r2SCAN with HSE06 band edges gives interstitial H in BeSnP2 (I-42d) (in the growth that favours it most) a formation energy in the +1 charge state with the Fermi level at the valence band maximum of 0.93 eV, a formation energy in the 0 charge state with the Fermi level at the valence band maximum of 2.41 eV and a formation energy in the -1 charge state with the Fermi level at the valence band maximum of 3.24 eV. DD-RSH-CAM gives Mg on La's site in La2(SeO3)3 (Pnma) a transition level ε(+/-) measured from the VBM of 1.77 eV and a transition level ε(+/-) measured down from the CBM of 4.80 eV. r2SCAN with HSE06 band edges gives Sc on the Al site (Sc$_{\mathrm{Al}}$) in scandium orthoaluminate perovskite (#62) a no. of unpaired electrons for defect charge 0 of 0.00, a no. of unpaired electrons for defect charge -1 of 1 and a no. of unpaired electrons for defect charge -2 of 2. DFT-r2SCAN gives a (0001)-oriented surface of LaRu$_3$Si$_2$ (#191) (LaSi$_2$-terminated, with 3 Ru beneath) a WF of 3.75 eV. DFT-r2SCAN predicts that an O–Zn defect pair (O$_{\mathrm{P}}$–Zn$_{\mathrm{In}}$) in InP (indium monophosphide) has an E$_b$ (> 0 is attractive) for O$_{\mathrm{P}}$ (q = +1) + Zn$_{\mathrm{In}}$ (q = -1) -> (O$_{\mathrm{P}}$-Zn$_{\mathrm{In}}$) (q = 0) of 0.62 eV. DFT-r2SCAN gives ZrNb$_2$C$_2$ (#71) a formation enthalpy of -0.74 eV atom⁻¹. r2SCAN+rVV10 with HSE06 band edges gives a Cu-site vacancy (V$_{\mathrm{Cu}}$) in CuInGeSe$_4$ (#82) a transition level ε(0/-) measured from the VBM of 0.07 eV and a transition level ε(0/-) measured down from the CBM of 1.67 eV. DFT-r2SCAN predicts that a (110)-oriented surface of Sr$_2$CaAg$_2$ (#127) (terminated by 2 Ca, with Sr beneath and, on the other side, Sr-terminated, with Ag beneath) has a mean surface excess energy per unit area of 0.60 J/m² and an isotropic part of the mean tensile surface stress of 0.6 N/m. DFT-r2SCAN gives the (001) surface of FeNiRh4Al2 (P4/mmm) (ending in 2 Rh over FeAl) a WF of 4.29 eV. DFT-r2SCAN predicts that a (0001)-oriented surface of SnV$_2$O$_6$ (#162) (terminated by a half layer of Sn, with 3 O beneath) has a direction-averaged surface stress (tensile positive) of -1.9 N/m. r2SCAN with HSE06 band edges gives Ca on Y's site in CaY2S4 (Pnma) (site 4c at 0.39 0.25 0.92, in the growth that favours it most) (remark: further charges may be stable) a formation energy in the +1 charge state with the Fermi level at the valence band maximum of 1.81 eV, a formation energy in the 0 charge state with the Fermi level at the valence band maximum of 1.34 eV and a formation energy in the -1 charge state with the Fermi level at the valence band maximum of 1.65 eV. r2SCAN+U predicts that a (010)-oriented surface of Ca$_2$CrTaO$_6$ (#14) (terminated by 2 O, with Ca beneath) has a displacement of surface oxygen atoms away from the middle of the slab of -0.21 Å.